{"formula": "Rh₂Mn₂ZrHfGe₂", "sg": "P-4m2", "xc": "SevenNet-l3i5 (machine-learned potential)", "ΔE_mix vs. F-43m ZrMnRhGe and F-43m HfMnRhGe [meV per atom]": -1.463}